scheelite zirconium germanate by G0W0 from r2SCAN → calculated band gap by G0W0 6.34 eV
LaZnSbO [P4/nmm] by r²SCAN → calculated least direct gap 0.20 eV, calculated band gap with spin-orbit coupling 0.00 eV
trechmannite (AgAsS2) by HSE06 with spin-orbit coupling where it matters, at 300 K → density-of-states mass of the holes in HSE06 5.35 mₑ
Hg2GeSe4 [I-4] by r2SCAN+rVV10 → bulk modulus 39 GPa
α-barium pentafluoroaluminate by HSE → calculated least direct gap 10.01 eV
Ag3PmTe3 [R-3], (10-11) facet by r²SCAN → surface energy 0.31 J/m²
Cu3AsSe2S2 [C2], (1 0 1) facet by RPBE (remark: on (101), C next to Se, O to As) → barrier to splitting gaseous CO2 in RPBE 2.586 eV, transition-state energy for splitting CO2 in RPBE 2.59 eV
Cu3Co3Te2O12 [I213] by r2SCAN+U (remark: the magnetic order is undecided) → largest atomic moment 2.59 μB, magnetisation 0.32 T, lead of parallel spins over the best other order -12 meV per magnetic atom
Bi2InAu3 [R-3m] by r2SCAN+rVV10 → volume 22.3 Å³ per atom
chalcopyrite CuGaTe2 [I-42d], temperature: 300, doping: 20 by r²SCAN → complexity factor with 10²⁰ electrons per cm³ at 300 K 4.0, ratio of the best axis's peak power factor with electrons at 300 K to the worst axis's at that doping 1.3, complexity factor with 10²⁰ holes per cm³ at 300 K 1.7, ratio of the best axis's peak power factor with holes at 300 K to the worst axis's at that doping 1.0
Bi4ZnPr2 [P-4m2], (0 0 1) facet by r²SCAN (remark: on the Pr side of (001), next to Pr) → energy of H2's fragments side by side in r2SCAN 0.63 eV
Al16Sr7LiSi16O64 [P1] by GGA-PBEsol → density 2.95 g/cm³, energy above competing phases 30 meV/atom, states at Fermi level 0.18 per eV per atom
ZnYPO [R-3m] by derived from HSE06, and from the study of doping limits (r2SCAN, against HSE06's band edges) → span between the two doping limits 2.08 eV
GaBe2Ru2 [I4/mmm] by r²SCAN → formation energy -0.22 eV per atom
V5TaC4 [C2/m] by r²SCAN → shear modulus 121 GPa, Young's modulus 312 GPa
Li2Ga2TeSe3 [C2] by r²SCAN → formation energy -0.97 eV per atom